Calculated properties

| compound | symmetry | theory | result |
|---|---|---|---|
| Zn2AgSr3Ba3 | P-62m | DFT-r2SCAN | average volume per atom 41 Å³ per atom |
| Ag2GeSeS2 | Cmc2_1 | DFT-r2SCAN | conduction-band density-of-states effective mass 0.16 m0; effective density of states for electrons at room temperature 1.5e+18 cm⁻³; gap to the next-higher conduction band 1.07 eV; hole effective mass 0.95 m0; m*_DOS,h 1.6 m0; VB effective density of states at room temperature 5.3e+19 cm⁻³ |